We ran r²SCAN on HSE06 geometries on the Sc_Hf-Ta_Hf associate in monoclinic HfO2 (space group P2_1/c) (charge +1, spin 1/2, about C1 symmetry, nucleus: Ta with 7 O at 1.94 to 2.23 Å, part of the defect, 5.35 Å from the atom with the most spin) and found that its Voronoi spin population of the atom is 0.000 electrons.
We ran PBEsol on HSE06 geometries on the W_Si defect in Si (charge -1, spin 1/2, about D2d symmetry, nucleus: Si with 3 Si at 2.35 to 2.36 Å and 1 W at 2.41 Å, 2.41 Å from the atom with the most spin, mean of 4 alike) and found that its Voronoi spin population of the atom is 0.026 electrons.
We ran PBEsol on HSE06 geometries on the P_Si-H_i associate in 3C-CSi (space group F-43m) (3C polytype, charge +1, spin 1/2, about C3v symmetry, nucleus: Si with 4 C at 1.87 to 1.92 Å, 3.15 Å from the atom with the most spin, mean of 6 alike) (remark: this charge is never the stable one) and found that its Voronoi spin population of the atom is 0.013 electrons.
When the Ga_As-Si_As associate in AsGa (charge +1, spin 1, about Cs symmetry, nucleus: Ga with 3 As at 2.42 to 2.45 Å and 1 Ga at 2.55 Å, 2.55 Å from the atom with the most spin, mean of 2 alike) is calculated with HSE06 (remark: the ground state is unsure), the Voronoi spin population of the atom is 0.181 electrons, the l = 0 projected spin population in the atom's PAW sphere is 0.009 electrons, the integrated p spin density inside the atomic PAW sphere is 0.135 electrons and the d-projected spin magnetization within the atom's PAW sphere is 0.018 electrons.
We ran r²SCAN on HSE06 geometries on the Al_Hf-C_O associate in ordered Hf0.5Zr0.5O2 (space group Pc) (polar orthorhombic phase, Hf and Zr in alternate (001) planes, charge 0, spin 1/2, on the O site with 2 Hf and 1 Zr at a mean 2.11 Å, about C1 symmetry, nucleus: Hf with 7 O at 2.09 to 2.28 Å, 3.11 Å from the atom with the most spin) and found that its Voronoi spin population of the atom is 0.008 electrons.
When the N_O-P_Si associate in zircon-type HfO4Si (charge +1, spin 1/2, about Cs symmetry, nucleus: Si with 4 O at 1.62 to 1.63 Å, 4.05 Å from the atom with the most spin) is calculated with PBEsol on HSE06 geometries, the Voronoi spin population of the atom is 0.000 electrons.